{"formula": "gas-phase reaction Al(CH3)(OH)2 + H2O → Al(OH)3 + CH4", "xc": "ωB97X-D3(BJ)", "first reactant's reacting Al–C bond length [angstrom]": 1.94, "MBO of the reacting Al–C bond in reactant 1": 1.10, "Al Hirshfeld charge (first reactant) [e]": 0.66, "R_H–O (reacting bond in reactant 2) [angstrom]": 0.96, "second-reactant Mayer bond order for the H–O bond that undergoes reaction": 1.00}
{"formula": "transition state of the gas-phase ligand exchange Rh(EtCp)(CO)2 + AlH3 → RhH(CO)2 + AlH2(EtCp)", "case": "step 1 of the 2-step singlet mechanism", "xc": "ωB97X-D3(BJ)", "distance between the Al and C atoms that become bonded in the reaction [angstrom]": 2.30, "Mayer bond order of the Al–C bond formed in the reaction": 0.43}
{"formula": "intermediate of the gas-phase ligand exchange ScCp3 + AlCl3 → ScCp2Cl + AlCpCl2", "case": "singlet state, old and new bonds both present", "xc": "ωB97X-D3(BJ)", "distance between the Al and C atoms that become bonded in the reaction [angstrom]": 2.04, "Mayer bond order of the Al–C bond formed in the reaction": 0.97}
{"formula": "post-reactive complex for TaH2(CH3)Cl2 + AlH3 → TaH3Cl2 + AlH2(CH3) (ligand exchange, gas phase)", "case": "2S+1 = 1", "xc": "ωB97X-D3(BJ)", "distance between the Al and C atoms that become bonded in the reaction [angstrom]": 1.95, "Mayer bond order of the Al–C bond formed in the reaction": 1.10}
{"formula": "the product complex of the gas-phase ligand exchange Ti(CH3)Cl3 + Al(C2H5)3 → Ti(C2H5)Cl3 + Al(C2H5)2(CH3)", "case": "singlet", "xc": "ωB97X-D3(BJ)", "distance between the Al and C atoms that become bonded in the reaction [angstrom]": 1.96, "Mayer bond order of the Al–C bond formed in the reaction": 1.09}